First-principles data

PBEsol+DMFT gives a film, in (010) orientation, of Al₅Fe₆Mn (~12 Å thick ({110} of the parent cubic lattice), outermost Al replaced by Mg) a maximum long-time d-shell magnetic moment in the paramagnetic phase of 1.606 Bohr magnetons, a largest instantaneous d-shell magnetic moment of 2.443 Bohr magnetons and a quasiparticle mass enhancement 1/Z of 3.011.
PBEsol+DMFT predicts that a substitutional Ga impurity at the Pt site in PdPt₂ [I4/mmm] (1/18 substitution) has a maximum long-time d-shell magnetic moment in the paramagnetic phase of 0.090 Bohr magnetons and a largest instantaneous d-shell magnetic moment of 0.776 Bohr magnetons.
PBEsol+DMFT predicts that Ni₃Sb [Pm3̄n] has a maximum long-time d-shell magnetic moment in the paramagnetic phase of 0.116 Bohr magnetons and a largest instantaneous d-shell magnetic moment of 0.973 Bohr magnetons.
PBEsol+DMFT predicts that a neutral missing Ir atom in Cr₅Ir [P4/mmm] (24-atom simulation cell) has a maximum long-time d-shell magnetic moment in the paramagnetic phase of 0.458 Bohr magnetons and a largest instantaneous d-shell magnetic moment of 2.088 Bohr magnetons.